Computed values

Crystal, Symmetry, System, Method, Average outward displacement of the defect's nearest neighbors [Å], Largest host-atom relaxation distance [Å]
Sr2Au, "Pnnm, #58", "neutral Sr vacancy, 24-atom simulation cell", DFT (r2SCAN), 0.020, 0.083
ZrIn2Ga, "I4/mmm, #139", "neutral Zr vacancy, 36-atom simulation cell", DFT (r2SCAN), -0.061, 0.086
InAl2BN4, "P-42m, #111", "neutral Al vacancy, 64-atom simulation cell", DFT (r2SCAN), 0.315, 0.334
KCaBr3, R-3, "neutral Br-on-Ca antisite, 30-atom cell", DFT (r2SCAN), 0.129, 0.201
RuIn2, "P4/mmm, #123", "neutral Ru vacancy, 24-atom simulation cell", DFT (r2SCAN), -0.024, 0.058
AlB3PAs3, "Pm, #6", "neutral As vacancy (site 2 of 3), 32-atom simulation cell", DFT (r2SCAN), -0.576, 2.374
BaGa4O7, "C2/c, #15", "neutral Ga vacancy (site 2 of 2), 24-atom simulation cell", hybrid DFT (HSE06), 0.153, 0.428
Ti2FeCoSb2, "R3m, #160", "neutral Sb antisite on the Co site, 24-atom simulation cell", DFT (r2SCAN), 0.307, 0.365
HgZn5Te6, "P3m1, #156", "neutral Te vacancy (site 4 of 6), 36-atom simulation cell", DFT (r2SCAN), -0.470, 0.775
Nb2Ru7Al5, "P2/m, #10", "neutral Ru vacancy (site 1 of 4), 28-atom simulation cell", DFT (r2SCAN), -0.005, 0.060
HFeO2, P1, "neutral O vacancy (site 4 of 4), 32-atom cell", r2SCAN+rVV10, -1.144, 1.163
Ta2IrAl3, P63/mmc, "neutral Ir-on-Ta antisite, 36-atom cell", DFT (r2SCAN), -0.004, 0.054
BiGaO3, P21/c, "neutral O vacancy (next to 2 Ga), 40-atom cell", DFT (r2SCAN), -0.032, 0.629
BaSr2AlO, "Pmmm, #47", "neutral Sr vacancy, 30-atom simulation cell", DFT (r2SCAN), 0.109, 0.330
Ba2SrAu6, "P-31m, #162", "neutral Ba vacancy, 27-atom simulation cell", DFT (r2SCAN), 0.003, 0.081
Ir3PtNi4Si8, "Pm, #6", "neutral Ni vacancy (site 4 of 4), 32-atom simulation cell", DFT (r2SCAN), -0.058, 0.173